First-principles data

| formula | symmetry | system | method | remark | surface energy [J/m2] |
|---|---|---|---|---|---|
| V5Sb4(110) slab | I4/m | 13.8 Å thick film | optPBE-vdW | doubtful: it includes the strain energy of another functional's geometry | 0.63 |
| LaRhNiSnAs(100) slab | P4/nmm | 8.6 Å thick film | HSEsol | doubtful: it includes the strain energy of another functional's geometry | 1.22 |
| V2PtSi2(100) slab | P4/mbm | 9.3 Å thick film | SevenNet-l3i5 (machine-learned potential) | - | 1.31 |
| Ba2CdBi2(100) slab | Cmc2_1 | 10.0 Å thick film | HSEsol | doubtful: it includes the strain energy of another functional's geometry | 0.63 |
| YRh2GaSi | P4/nmm | (100) surface, 8.1 Å film | HSE06 | doubtful: it includes the strain energy of another functional's geometry | 1.61 |
| Pt5Ag4(110) slab | I4/mmm | 12.0 Å thick film | r2SCAN+SOC | - | 1.43 |
| orthorhombic KCNS(010) slab | - | 13.1 Å thick film | PBEsol | - | 0.18 |
| CrMnSb2O8(100) slab | Cmmm | 9.6 Å thick film | HSE12s | not the ground state; doubtful: it includes the strain energy of another functional's geometry | 2.49 |
| LaAuN(100) slab | P4/nmm | 5.5 Å thick film | PBEsol | - | 1.49 |
| RhPtNi2(110) slab | P4mm | 5.7 Å thick film | PBEsol | - | 2.48 |
| Co4Cu3(11-20) slab | R-3m | 6.2 Å thick film | MEAM (force field) | - | 1.80 |
| SnTe5(100) slab | P2/m | 11.0 Å thick film | optPBE-vdW | doubtful: it includes the strain energy of another functional's geometry | 0.39 |
| Cu7Zn2 | P-62m | (10-10) surface, 12.0 Å film | PBEsol | - | 1.51 |
| OsTlO3(11-20) slab | R-3 | 10.7 Å thick film | HSE06 | doubtful: it includes the strain energy of another functional's geometry | 0.24 |
| Zr8C3N2(110) slab | C2/m | 16.7 Å thick film | HISS | doubtful: it includes the strain energy of another functional's geometry | 2.29 |
| ordered Cd0.5Hg0.5S0.25Se0.75(11-20) slab | P3m1 | 10.7 Å thick film | MS-PBEl | doubtful: it includes the strain energy of another functional's geometry | 0.12 |